{"compound": "Ru_4 on clean GaN(10-10)", "system": "minimum-energy surface-parallel geometry", "method": "r2SCAN+rVV10", "Bader charge transfer from the cluster to the support (positive when the cluster loses electrons) [e]": 0.34, "net Hirshfeld spin moment of the cluster [Bohr magnetons]": 0.1}